Calculated properties

| crystal | case | method | calculated largest energy gap near the Fermi level [eV] | calculated energy gap between occupied and unoccupied states [eV] |
|---|---|---|---|---|
| Mo₂S₆W | isolated sheet | GGA-PBE | 1.748 | 1.748 |